{"formula": "L12 TiPt3", "sg": "Pm-3m", "case": "As substituting for Pt, 1 in 24", "xc": "r²SCAN+rVV10", "ΔE_sub [eV]": 2.7}
{"formula": "Zn2Sn2PAs3", "sg": "C2", "case": "S_P center, site fraction 1/4", "xc": "SCAN+rVV10", "remark": "doubtful: it includes the strain energy of another functional's geometry", "ΔE_sub [eV]": 0.0}
{"formula": "W2N3", "sg": "Cm", "case": "Mn_W center (site 1 of 3), site fraction 1/12", "xc": "PET-OMat-S (machine-learned potential)", "ΔE_sub [eV]": 1.0}
{"formula": "Ag2HgSiSSe3", "sg": "Cm", "case": "Te_S center, site fraction 1/4", "xc": "DFT-PBEsol", "ΔE_sub [eV]": 0.7}
{"formula": "In3Te4", "sg": "R-3m", "case": "Co_In center (site 1 of 2), site fraction 1/12", "xc": "rVV10", "remark": "doubtful", "ΔE_sub [eV]": 1.0}
{"formula": "Tl2CuAsO4", "sg": "P21", "case": "P substituting for As, 1 in 4", "xc": "DFT-PBEsol", "ΔE_sub [eV]": -3.8}
{"formula": "ScHf3Al8", "sg": "P3m1", "case": "Pb_Al center (site 3 of 4), site fraction 1/24", "xc": "MACE-MPA-0 (machine-learned potential)", "ΔE_sub [eV]": 2.0}
{"formula": "Al4CO4", "sg": "Cmc2_1", "case": "S_C center, site fraction 1/4", "xc": "TM", "remark": "doubtful: it includes the strain energy of another functional's geometry", "ΔE_sub [eV]": 2.9}
{"formula": "tetragonal scheelite BiVO4", "sg": "I41/a", "case": "Cd substituting for V, 1 in 4", "xc": "DFT (LDA)", "remark": "doubtful: it includes the strain energy of another functional's geometry", "ΔE_sub [eV]": 9.3}
{"formula": "Pb3O4", "sg": "Pbam", "case": "Ta substituting for Pb (site 1 of 2), 1 in 12", "xc": "DFT-r2SCAN", "ΔE_sub [eV]": -6.8}
{"formula": "alpha-cristobalite SiO2", "sg": "P41212", "case": "Pd substituting for Si, 1 in 8", "xc": "rVV10", "remark": "doubtful: it includes the strain energy of another functional's geometry", "ΔE_sub [eV]": 10.0}
{"formula": "ZrTi2Te6", "sg": "P-31m", "case": "Mo_Ti center, site fraction 1/6", "xc": "r²SCAN+rVV10", "ΔE_sub [eV]": 2.5}
{"formula": "La5Si3O", "sg": "Fmmm", "case": "N_O center, site fraction 1/4", "xc": "DFT-HSE06", "ΔE_sub [eV]": 3.1}
{"formula": "Sn3Ge5SeTe7", "sg": "P1", "case": "P_Te center (site 2 of 7), site fraction 1/14", "xc": "PET-OMAD-S (machine-learned potential)", "ΔE_sub [eV]": 0.5}
{"formula": "Fe2Si", "sg": "P-3m1", "case": "Al_Fe center (next to 3 Fe and 5 Si), site fraction 1/24", "xc": "DFT-HSE06", "remark": "doubtful: it includes the strain energy of another functional's geometry", "ΔE_sub [eV]": -0.3}
{"formula": "InAl5As3Sb3", "sg": "P3m1", "case": "Si substituting for Sb (site 3 of 3), 1 in 9", "xc": "rMS-RPBEl", "remark": "doubtful", "ΔE_sub [eV]": 0.7}
{"formula": "Ac2NOCl", "sg": "P3m1", "case": "I_Cl center, site fraction 1/9", "xc": "PET-MAD-S 1.6 (machine-learned potential)", "ΔE_sub [eV]": 1.7}
{"formula": "Ti3TaAl2N2", "sg": "P3m1", "case": "S_N center (next to 3 Ta and 3 Ti), site fraction 1/8", "xc": "DFT-HSE06", "ΔE_sub [eV]": 3.1}
{"formula": "PdAl", "sg": "P213", "case": "Na substituting for Pd, 1 in 16", "xc": "DFT-HSE06", "remark": "doubtful", "ΔE_sub [eV]": 3.3}
{"formula": "Zr3SSe4Te", "sg": "P3m1", "case": "I_S center, site fraction 1/4", "xc": "vdW-DF2", "remark": "doubtful: it includes the strain energy of another functional's geometry", "ΔE_sub [eV]": 1.1}
{"formula": "hcp Fe", "case": "Zn_Fe center, site fraction 1/36", "xc": "DFT-PBEsol", "remark": "doubtful: the cells may be in different spin or electronic states, so their differences needn't come from the stated change", "ΔE_sub [eV]": 0.7}
{"formula": "K2HZnSbS4", "sg": "P-1", "case": "Sr_K center (9-fold site), site fraction 1/8", "xc": "PET-MAD-S 1.6 (machine-learned potential)", "ΔE_sub [eV]": -1.3}
{"formula": "Ca2Ir3O8", "sg": "R-3m", "case": "Ag_Ca center, site fraction 1/4", "xc": "DFT-PBEsol", "ΔE_sub [eV]": 6.5}
{"formula": "Sn2S3Se", "sg": "P3m1", "case": "Cl substituting for S (site 4 of 6), 1 in 18", "xc": "r²SCAN+D3(BJ)", "remark": "doubtful", "ΔE_sub [eV]": -0.1}
{"formula": "MgSc3Au2", "sg": "Pmc2_1", "case": "Pb_Mg center, site fraction 1/4", "xc": "DFT (LDA)", "remark": "doubtful: it includes the strain energy of another functional's geometry", "ΔE_sub [eV]": 0.0}
{"formula": "Mg2SiO4", "sg": "P-3m1", "case": "H_O center (site 1 of 2), site fraction 1/24", "xc": "DFT-r2SCAN", "ΔE_sub [eV]": 7.6}
{"formula": "Pd5HgSe", "sg": "P4/mmm", "case": "I_Se center, site fraction 1/4", "xc": "DFT-r2SCAN", "ΔE_sub [eV]": 1.3}
{"formula": "AgAlS2", "sg": "P3m1", "case": "Fe_Ag center, site fraction 1/9", "xc": "DFT (LDA)", "remark": "doubtful: it includes the strain energy of another functional's geometry", "ΔE_sub [eV]": 1.7}
{"formula": "BaPd3Ga4", "sg": "P4/mmm", "case": "Al substituting for Ga, 1 in 16", "xc": "PET-OMat-S (machine-learned potential)", "ΔE_sub [eV]": -0.2}
{"formula": "La3SnO2", "sg": "I4/mmm", "case": "H substituting for O, 1 in 10", "xc": "DFT-r2SCAN", "ΔE_sub [eV]": 5.7}
{"formula": "La3Ga3Al8", "sg": "Immm", "case": "Hg_Ga center (10-fold site), site fraction 1/9", "xc": "DFT (LDA)", "remark": "doubtful: it includes the strain energy of another functional's geometry", "ΔE_sub [eV]": -0.1}
{"formula": "L12 VRh3", "case": "La_V center, site fraction 1/8", "xc": "OFR2", "remark": "doubtful: it includes the strain energy of another functional's geometry", "ΔE_sub [eV]": 0.8}